{"compound": "Mg2BeZn3Te6", "space_group": "P3m1, no. 156", "method": "PET-MAD-S 1.6 (machine-learned potential)", "lowest optical phonon at the zone centre (negative if imaginary) [cm⁻¹]": 22.80}
{"compound": "Ga4AlSbAs4", "space_group": "R3m, no. 160", "method": "GFN1-xTB (tight binding)", "lowest optical phonon at the zone centre (negative if imaginary) [cm⁻¹]": 24.78}